Calculated properties

Compound  Space group  Functional  Calculated least direct gap [eV]  Density [g/cm³]  Energy above competing phases [meV/atom]
Cd2ClF3  Cmcm  HSE06 hybrid DFT  4.57  5.00  31